Simulation summary

Q: What does r2SCAN give for Fe₇Co₂ (P3̄m1)?
A: The cell parameter a is 4.015 angstrom and the unit-cell parameter c is 7.412 angstrom.